{"formula": "gaseous ZnCl(O2CH)", "case": "name: chloro(formato)zinc", "xc": "binary-encounter-Bethe (BEB) theory on Hartree-Fock orbitals with an ωB97M-V threshold", "remark": "this method missed its lab check", "peak electron-impact total ionization cross section (TICS) [Å²]": 9.59}
{"formula": "gaseous InH3(PH3)", "case": "name: trihydrido(phosphine)indium", "xc": "binary-encounter-Bethe (BEB) theory on G0W0 levels//ωB97X-D3(BJ)", "remark": "this method missed its lab check", "peak electron-impact total ionization cross section (TICS) [Å²]": 10.8}